Calculations on Ga on Zn's site at the prismatic stacking fault on (11-20) in ZnO (P63mc) (with a shift of 1/2[1-101], charge +1) with r2SCAN (remark: not checked against measurements) yield an E_seg at the site nearest the fault plane, negative for binding of 0.059 eV and a segregation energy at the lowest-energy site near the fault (negative = bound) of -0.081 eV.

With rev-vdW-DF2//r2SCAN+rVV10, we obtain for the reaction Ru(cymene)(chd) → RuC16H20* + H* + H* (in which further bonds part too; Ru(cymene)(chd) = (1,3-cyclohexadiene)(p-cymene)ruthenium) on bare W(110) slab (1.13 nm² periodic slab model) (remark: r2SCAN+rVV10 missed its lab check on barriers; from a constrained structure, not a true saddle) an apparent activation energy relative to the separated reactants of -3.23 eV.

With r2SCAN, we obtain for a Zn atom (bonded to 4 O; 3.78 Å from the defect) at an O vacancy holding one H (charge +1; as H on metal; the missing O was bonded to 3 In and 1 Ga; nearest metals Ga at 1.8 Å, In at 2.2 Å, In at 2.3 Å, In at 2.3 Å and In at 3.4 Å) in non-crystalline In–Ga–Zn oxide with [In]:[Ga]:[Zn] = 5:1:3 (remark: such values missed their lab check; a learned potential made the glass) a ⁶⁷Zn quadrupole coupling C_Q (eQV_zz/h) of 25.2 MHz and an electric field gradient asymmetry parameter of 0.85.

With r2SCAN+rVV10, we obtain for antipolar orthorhombic (Pbca) ZrO2 with Al on 6.25% of the cation sites and compensating vacancies on 1.56% of the O sites (clamped to the polar phase's (111) plane at +2% biaxial strain, in its own lowest orientation, one quasi-random Zr30Al2O63 cell) a cell volume normalised by the number of cation sites of 34.28 Å³ and an average in-plane stress (positive = tensile, negative = compressive) of 8.2 GPa.

Calculations on single Cs atom on freestanding pristine monolayer 1T-PtSe2 (adsorption minimum, periodically repeated 48-atom sheet) with r2SCAN+rVV10 (remark: the spin state depends on the k-mesh) yield an energy of the highest occupied state referenced to the atom-side vacuum level of -3.13 eV and a LUMO energy relative to the vacuum level on the atom's side of -2.90 eV.

Calculations on an unsupported (011) nanosheet comprising 8 cationic layers of orthorhombic Pca21-Hf0.5Zr0.5O2 ([001] polar axis, Hf and Zr on alternating atomic planes, coverage per 37 Å² of 1 OH⁻ (positive face) and 1 H⁺ (negative face)) with one-shot HSE06 on r2SCAN+rVV10 orbitals and geometries (remark: not checked against measurements) yield a surface energy γ (mean of both faces, relative to the crystal and free H2O at 0 K) of 1.1 J/m2, a relative energy ΔE taking the bulk m-phase (P21/c) and isolated H2O at 0 K as zero of 382.4 meV per cation and an E(parent bulk) − E(monoclinic P21/c bulk) of 66.1 meV per cation.

Calculations on the gas-phase dissociation CF3COF → CF3CO + F (parent molecule: trifluoroacetyl fluoride) with PBE0-D3(BJ)//ωB97X-D3(BJ) (remark: not checked against measurements) yield a bond dissociation energy at 0 K of 5.03 eV.

With scalar-relativistic LDA, we obtain for the Mg + K system (two neutral atoms in free space) (lowest electronic state found, relative to the separated-atom limit) (remark: not checked against measurements) a pair potential V(r) at r = 1.5 Å of 12.34 eV, a pair potential V(r) at r = 1.6 Å of 9.124 eV, a pair potential V(r) at r = 1.8 Å of 5.376 eV, a pair potential V(r) at r = 2 Å of 3.406 eV, a pair potential V(r) at r = 2.2 Å of 2.222 eV and a pair potential V(r) at r = 2.4 Å of 1.324 eV.

With r2SCAN on HSE06 geometries, we obtain for a C atom occupying a B lattice site (C_B) in cubic BN (charge 0, spin 1/2, about C3v symmetry, nucleus: N with 3 B at 1.49 Å, 2.04 Å from the atom with the most spin) (remark: this charge is never the stable one) a ¹⁴N quadrupole coupling constant e²qQ/h of -1.43 MHz and a Voronoi atomic spin population ρ of 0.182 electrons.

With r2SCAN with semicore states, we obtain for an O atom (bonded to 3 In at 2.12 to 2.14 Å) in non-crystalline In–Ga–Zn oxide with [In]:[Ga]:[Zn] = 3:1:1 (pristine, quenched model 4) (remark: such values missed their lab check; a learned potential made the glass) a ¹⁷O quadrupole coupling constant (C_Q) of 4.63 MHz.

Calculations on an O atom (bonded to 3 In; 3.85 Å from the defect) at an O vacancy holding one H (charge +1; as H on metal; the missing O was bonded to 3 In; nearest metals In at 1.9 Å, In at 2.0 Å, In at 2.9 Å, In at 3.6 Å and In at 3.7 Å) in amorphous form of In2O3 with r2SCAN (remark: not checked against measurements; a learned potential made the glass; without the cell's charged background, about 0.2 eV higher per unit of positive charge; with the core hole its sign may differ) yield an initial-state oxygen 1s core-electron binding energy minus its mean value in the film without defects of 0.12 eV and an initial-state contribution to the O 1s binding energy shift, referenced to the same atom with no defect present of -0.01 eV.

With r2SCAN, we obtain for a Zn atom (neighbours O at 1.91, 2.03 and 2.13 Å; H at 1.63 Å; nearest metal Zn at 2.93 Å; 1.63 Å from the defect) at interstitial H (charge -1; as H on metal; nearest metals Zn at 1.6 Å, Zn at 2.0 Å, Zn at 2.5 Å, Zn at 2.7 Å and Zn at 3.1 Å) in amorphous In-Ga-Zn oxide (In:Ga:Zn = 1:1:4) (remark: such values missed their lab check; a learned potential made the glass; usually not the lowest form at this charge) a ⁶⁷Zn quadrupole coupling C_Q (eQV_zz/h) of -26.2 MHz and an electric field gradient asymmetry parameter of 0.29.